Computed values

formula; symmetry; system; theory; remark; result; observed
PtNi2; Immm; neutral Pt vacancy, 27-atom cell; PBEsol; -; "average outward relaxation of the first-neighbor shell around the defect -0.062 Å; maximum atomic displacement in the host lattice 0.080 Å"; -
In₂GaP₃(100) surface; Imm2; 8.0 Å thick film; HSE06@PBE; -; CBM depth below vacuum 3.70 eV; -
InGa(110) surface; Pm3̄m; 7.5 Å thick film; PBEsol; -; work function 4.10 eV; -
aluminum nitride; -; neutral hydrogen interstitial (Hᵢ), 36-atom supercell; HSE06@PBE; -; "calculated largest spacing between adjacent energy levels near the Fermi level 2.315 eV; calculated energy separation between the highest filled and lowest empty states 2.054 eV; net spin magnetisation per cell 1 Bohr magnetons; highest spin moment of any atom 0.186 Bohr magnetons"; undoped AlN (wurtzite, P63mc): band gap 6.0 eV (300 K)
NbCoPtSi₂; I4̄m2; -; PBE; doubtful; DOS near EF (about ±0.4 eV) 0.631 states/eV per atom; -
strontium stannate; R3̄; indium incorporated on the tin sublattice (In_Sn), on 1 of 6 sublattice sites; r2SCAN; -; "lattice constant a 5.644 Å; lattice parameter c 16.22 Å; mean distance between the dopant and its 6 nearest neighbours 2.172 Å; volume change per atom 0.753 %"; -
Cd2Zn3S4Se; R3m; -; LDA; -; calculated minimum direct band gap 1.176 eV; -
CdSe; -; (110) film, about 8 Å thick, with Te for the outermost Se; PBEsol; -; work function 4.77 eV; -
LiScS₂; P3m1; arsenic incorporated on the sulfur sublattice (As_S) (site 6 of 6), on 1 of 18 sublattice sites; r2SCAN0; -; "calculated largest spacing between adjacent energy levels near the Fermi level 2.426 eV; calculated energy separation between the highest filled and lowest empty states 2.426 eV; net spin magnetisation per cell 1 Bohr magnetons; highest spin moment of any atom 0.354 Bohr magnetons"; -
Zr₂CAl MAX phase(101̄0) surface; -; 14.2 Å thick film; PBEsol; -; work function 3.76 eV; -
iridium; -; neutral iridium self-interstitial (Irᵢ), 27-atom supercell, referenced to the pure elements; MACE-MPA-0 (machine-learned potential); -; formation energy 10.57 eV; -
rubidium trisulfide(100) surface; Cmc2₁; 7.6 Å thick film; HSE06@PBE; -; CBM depth below vacuum 2.35 eV; -
ZrSi2-type hafnium disilicide(001) surface; -; 5.5 Å thick film; r2SCAN; doubtful: it includes the strain energy of another functional's geometry; surface energy 1.73 J/m²; -
Si₃GeSn₂; I4̄m2; -; PBE; doubtful: the gap is so narrow that the bands may be inverted; hole effective mass (harmonic mean over directions) 0.086 m₀; -
Al3SbP2; Cc; neutral P vacancy (site 2 of 2), 36-atom cell; PBE; doubtful: the moment doesn't fit the electron count, so bands are partly filled on this k-mesh; "calculated largest spacing between adjacent energy levels near the Fermi level 0.296 eV; calculated energy separation between the highest filled and lowest empty states 0.000 eV"; -
SnGe₃; P6₃mc; -; PBE; -; DOS near EF (about ±0.4 eV) 0.100 states/eV per atom; -
half-Heusler NiMnSb(110) surface; F4̄3m; 8.3 Å thick film; PBEsol; -; "DOS near EF (about ±0.2 eV) 0.338 states/eV per atom; highest spin moment of any atom 4.104 Bohr magnetons"; -
AgCuAl₂(110) surface; P4mm; 4.0 Å thick film; PBE+D3; -; work function 4.31 eV; -
chalcopyrite AIS(110) surface; I4̄2d; 8.4 Å thick film; r2SCAN; -; CBM depth below vacuum 4.57 eV; -
VMoGe₄(100) surface; P2₁/m; 6.3 Å thick film; PBE; -; DOS near EF (about ±0.2 eV) 0.924 states/eV per atom; -
α-quartz silicon dioxide(0001) surface; P3₂21; 9.1 Å thick film; HSE06@PBE; -; E_vac − E_VBM 9.73 eV; SiO2 (amorphous): ionisation energy 9.4 eV
FeCoB₂; Pmc2₁; -; PET-OMat-S (machine-learned potential); -; heat of formation -0.36 eV per atom; -
Al2NP; P3m1; (11-20) surface, 6.9 Å film; HSE06; -; calculated bandgap 2.40 eV; -
Co₃Fe; Pm3̄m; -; PBEsol; -; net spin moment 1.86 μB/atom; -